Task: estimate the r²SCAN+rVV10 result for ordered Sn0.5Ge0.5Se0.75Te0.25 (Pm, no. 6) (+4.5% axial strain along [010] at fixed cross-section) (remark: without LO-TO splitting).
Answer: highest-frequency Γ mode without LO–TO splitting 211 cm⁻¹

Q: What does MACE-MPA-0 (machine-learned potential) give for ordered Ga0.8Al0.2P0.8As0.2 (Imm2, no. 44) (under biaxial strain of +0.8% in the (010) plane)?
A: The strain energy is 1.351 meV/atom and the avg. in-plane stress (+ = tension) is 1.257 GPa.

Task: estimate the PBEsol result for BaCuSn3 (I4mm) (-1% biaxial strain in the (100) plane).
Answer: lowest optical phonon frequency at Γ (imaginary shown as negative) 65.64 cm⁻¹

Q: What does HSE06 give for PbRuTeO6 (P312) (at 2.5 GPa) (remark: without LO-TO splitting)?
A: The highest-frequency Γ mode without LO–TO splitting is 688 cm⁻¹.

Q: What does PBEsol give for TaV2N (C2/m)?
A: The density of states N(E) averaged over approximately EF ± 0.2 eV is 0.589 states/eV per atom, the mean Fermi speed is 3.206 10⁵ m/s, the polycrystalline shear modulus in the Voigt-Reuss-Hill approximation is 116.8 GPa, the VRH-averaged elastic modulus E is 303.4 GPa, the unscreened plasma energy averaged over polarisation directions is 4.153 eV and the ⟨ρλ⟩ (orientational average) is 11.54 10⁻¹⁶ Ω m².

Task: estimate the PBEsol result for CuNiPdSi (I-4m2, no. 119).
Answer: lowest optical phonon frequency at Γ (imaginary shown as negative) 100.2 cm⁻¹

Q: What does PBEsol give for Te2AsPSe (C2/m, no. 12) (remark: doubtful: the gap is so narrow that the bands may be inverted)?
A: The hole eff. mass (directional harmonic avg.) is 0.250 m₀.

Task: estimate the HISS result for InAgSn8 (C222).
Answer: mean atomic volume 27 A^3/atom

Q: What does DD-PBE0 give for Zn2MgS3 (R3m, no. 160)?
A: The theoretical min. direct gap is 3.820 eV.

Q: What does r²SCAN+rVV10 give for AgCo2Hf (P4/mmm, no. 123)?
A: The E_form is 0.0 eV per atom.

Task: estimate the PBEsol result for FeGaLa2O6 (R-3, no. 148) (remark: not the ground state).
Answer: E_form -2.6 eV per atom

Task: estimate the r2SCAN result for TiNbMoP3 (R3).
Answer: mean atomic volume 15 A^3/atom

Q: What does HSE06 give for ordered Rb0.5K0.5O (C2/c, no. 15) (+2.25% strain applied along the [001] axis)?
A: The lowest optical phonon frequency at Γ (imaginary shown as negative) is 62.41 cm⁻¹.

Q: What does r2SCAN give for La2CdBaO5 (Immm, no. 71) (remark: without LO-TO splitting)?
A: The highest-frequency Γ mode without LO–TO splitting is 752 cm⁻¹.

Q: What does HSE12s give for ordered PbSi0.5Ge1.5 (Cm, no. 8)?
A: The theoretical E_gap is 0.0 eV.

Task: estimate the rSCAN result for InAl2P2As (Imm2) (remark: doubtful: it includes the strain energy of another functional's geometry).
Answer: E_form -0.6 eV per atom